Simulation summary

Q: What does HSE06 give for Li4RaSb2 (R-3m)?
A: The calculated energy gap is 1.02 eV.

Task: estimate the HSE06 result for RbCdYBr3Cl3 (P1).
Answer: maximum zone-centre vibrational frequency of the computational cell 253.8 1/cm and ΔH_mix relative to RbCdYBr6 (P312) and RbCdYCl6 (P312) -0.552 meV/atom

Q: What does PET-OMAD-S (machine-learned potential) give for γ-Ge3N4 (Fd-3m) (+2% uniaxial strain along [001], other dimensions held)?
A: The wavenumber of the lowest-lying optical phonon at the Brillouin zone centre (negative if imaginary) is 141.1 1/cm.

Task: estimate the BEEF-vdW result for PtN2O2 (R-3m).
Answer: wavenumber of the lowest-lying optical phonon at the Brillouin zone centre (negative if imaginary) 38.65 1/cm